Crystal	Method	Ga-O distance (new bond in the first product) [Å]	Ga-O Mayer bond order (new bond in the first product)	Hirshfeld charge on the Ga in the first product [e]	H-C distance (new bond in the second product) [Å]	H-C Mayer bond order (new bond in the second product)
Ga(CH₃)₂(OH) + H₂O → Ga(CH₃)(OH)₂ + CH₄ (gas-phase protonolysis)	ωB97X-D3(BJ)	1.79	1.10	0.61	1.10	1.00